First-principles data

KPtTaTe3 (#12), non-spin-polarized by r²SCAN → crystal density 7.53 g/cm3, energy of cohesion 4.19 eV/atom
Hf2NiCu (#11), non-spin-polarized by PBE → crystal density 11.82 g/cm3, energy of cohesion 5.58 eV/atom, density of states at the Fermi level 0.98 per eV per atom
CsKBiAs (#19) by r2SCAN+rVV10 → crystal density 4.79 g/cm3, signed distance to the hull of all other phases (positive above) 34 meV/atom, energy of cohesion 2.36 eV/atom
Na2CaSb2 (#127) by r2SCAN+rVV10 → crystal density 3.55 g/cm3, signed distance to the hull of all other phases (positive above) 136 meV/atom, energy of cohesion 2.63 eV/atom
PmAu4Zn2 (#139) by PBEsol → crystal density 14.01 g/cm3, density of states at the Fermi level 0.44 per eV per atom
Ni5Al2Si (#139) by r²SCAN → crystal density 7.03 g/cm3, signed distance to the hull of all other phases (positive above) 78 meV/atom, energy of cohesion 4.88 eV/atom, density of states at the Fermi level 0.62 per eV per atom
ordered BiSe0.5S0.5 (#156) by r2SCAN+rVV10 → crystal density 7.62 g/cm3, signed distance to the hull of all other phases (positive above) 18 meV/atom, energy of cohesion 3.07 eV/atom, density of states at the Fermi level 0.057 per eV per atom
BiBr3 (#74) by PBE → crystal density 3.51 g/cm3, signed distance to the hull of all other phases (positive above) 60 meV/atom, energy of cohesion 2.38 eV/atom; vs experiment: BiBr3 (P21/c): density 5720 kg/m³ (298 K), cohesive energy 1.96 eV per atom (heats of formation)
RaSrTh2O6 (#26) by r²SCAN → crystal density 8.08 g/cm3, signed distance to the hull of all other phases (positive above) 53 meV/atom, energy of cohesion 6.80 eV/atom
Pb5V3O12Cl (P63/m) by r2SCAN+rVV10 → crystal density 7.04 g/cm3, signed distance to the hull of all other phases (positive above) -22 meV/atom, energy of cohesion 5.23 eV/atom; vs experiment: density 6.953 g/cm³ (vanadinite, calculated from X-ray cell)
ThRhGe (Pnma) by r²SCAN → crystal density 11.09 g/cm3, signed distance to the hull of all other phases (positive above) 44 meV/atom, energy of cohesion 6.04 eV/atom, density of states at the Fermi level 0.64 per eV per atom
RbCuF3 (I4/mcm) by r2SCAN+rVV10 → crystal density 4.94 g/cm3, signed distance to the hull of all other phases (positive above) -48 meV/atom, energy of cohesion 3.95 eV/atom
CsMnF4 (#189) by r2SCAN+U+rVV10 → crystal density 4.32 g/cm3
Pb2TiTcO6 (#44) by r²SCAN → crystal density 7.95 g/cm3, signed distance to the hull of all other phases (positive above) 73 meV/atom, energy of cohesion 5.31 eV/atom, density of states at the Fermi level 0.24 per eV per atom
LaI2 (#139) by PBE → crystal density 5.24 g/cm3, signed distance to the hull of all other phases (positive above) -19 meV/atom, energy of cohesion 3.72 eV/atom, density of states at the Fermi level 0.41 per eV per atom
Sr2InCl3F2 (I4/mmm) by r²SCAN → crystal density 3.65 g/cm3, signed distance to the hull of all other phases (positive above) 95 meV/atom, energy of cohesion 4.31 eV/atom
SrPbMn2O6 (#74) by r2SCAN+U → crystal density 6.71 g/cm3, signed distance to the hull of all other phases (positive above) 239 meV/atom, density of states at the Fermi level 0.26 per eV per atom
Mg2V3O6 (#12) by r2SCAN+rVV10 → crystal density 4.54 g/cm3, signed distance to the hull of all other phases (positive above) 9 meV/atom, energy of cohesion 5.97 eV/atom
Hf2CoCuGa2 (P3m1) by r²SCAN → crystal density 10.83 g/cm3, energy of cohesion 4.92 eV/atom, density of states at the Fermi level 0.38 per eV per atom
BaMn2N2 (#164) by r²SCAN → crystal density 6.20 g/cm3, signed distance to the hull of all other phases (positive above) 111 meV/atom, energy of cohesion 4.18 eV/atom, density of states at the Fermi level 0.25 per eV per atom
CrGe (Pnma), no spin by r²SCAN → crystal density 7.47 g/cm3, energy of cohesion 3.41 eV/atom, density of states at the Fermi level 0.781 per eV per atom
Ba2CO2F4 (#12) by r²SCAN → crystal density 3.80 g/cm3, signed distance to the hull of all other phases (positive above) 59 meV/atom, energy of cohesion 5.51 eV/atom
SrPt (#225) by r²SCAN → crystal density 8.20 g/cm3, signed distance to the hull of all other phases (positive above) 216 meV/atom, energy of cohesion 4.42 eV/atom
Nd2MgO2Se2 (#137) by PBE → crystal density 5.57 g/cm3, signed distance to the hull of all other phases (positive above) 50 meV/atom